Computed values

crystal  system  method  remark  isotropic hyperfine constant a(²⁹Si) [MHz]  ²⁹Si anisotropic HFCC A_aniso (A∥ = A_iso + 2A_aniso) [MHz]
elemental silicon  Mn at an interstitial site (Mnᵢ), charge +1, spin 2, about C3v symmetry, nucleus: Si with 4 Si at 2.36 to 2.41 Å and 1 Mn at 2.73 Å, 2.73 Å from the atom with the most spin, mean of 3 alike  r²SCAN on HSE06 geometries  the isotropic part lacks core polarization  -3.71  -1.86